Simulation summary

With LAK ΔSCF on r2SCAN geometries, we obtain for an O atom (neighbours Ga at 1.87 Å (which has 5 O), Ga at 1.87 Å (4 O), Ga at 1.96 Å (5 O)) in low-density amorphous structure of InGaZnO₄ at 4.75 grams per cubic centimetre (defect-free, quenched sample 7) (remark: not checked against measurements; a learned potential made the glass) an O 1s XPS binding energy shift vs. the mean over O atoms in the defect-free film of 0.54 eV.
Calculations on an O atom (bonded to 2 Hf at 1.92 to 1.96 Å with an angle of 112°; 1.6 Å into the amorphous HfO2 from the SiO2/HfO2 interface nearest the channel's lower face) in a stack of HfO₂/SiO₂/Si(110) with PBEsol ΔSCF on HSE06 geometries (remark: atoms' shifts narrowly missed their lab check; one small model of the interface; includes this model's interface dipole) yield an O 1s BE shift (vs. mean line inside the a-SiO₂ on top of the channel) of -2.01 eV, an initial-state component of the O 1s binding-energy shift, referenced to the average peak position inside the a-SiO₂ on the channel's top surface of -0.86 eV and a total minus initial-state O 1s core-level shift, both relative to the mean line inside the amorphous SiO₂ on the channel's upper face of -1.15 eV.
Calculations on an O atom (bonded to 1 Si at 1.64 Å and 2 Ga at 2.04 to 2.08 Å; 1.3 Å into the β-Ga2O3 from the interface) in a stack of amorphous SiO₂ film on a β-Ga₂O₃(-201) substrate with HSE06 ΔSCF (remark: atoms' shifts narrowly missed their lab check; one small model of the interface) yield an O 1s BE shift vs. the mean BE inside β-Ga₂O₃ of 0.73 eV.
With HSE06 ΔSCF, we obtain for an O atom (bonded to 3 Al at 1.79 to 1.87 Å; 4.4 Å into the amorphous Al2O3 from the interface) in a stack of a-Al₂O₃/bixbyite In₂O₃(001) (remark: atoms' shifts narrowly missed their lab check; one small model of the interface; includes this model's interface dipole) a core-level O 1s binding-energy shift (relative to the mean line inside the bixbyite In2O3) of 1.61 eV.